## hexagonal InGaS2 in P-6m2, #187
PBE+D3(BJ) results
lowest optical phonon at the zone centre (negative if imaginary): 18.17 cm⁻¹

## orthorhombic scandium niobate in Cmmm, #65, in the GaNbO4 lattice
GGA-PBE results
lowest optical phonon at the zone centre (negative if imaginary): -71.78 cm⁻¹